DFT results

Within DFT (r2SCAN), Ba2SrSc2O6 (I4/mmm) is found to have an enthalpy of formation of -3.4 eV per atom. Within r2SCAN+U, delafossite AgCrO₂ (R3̄m, no. 166) (remark: without LO-TO splitting) is found to have an ω_max(Γ) of 640 cm^-1.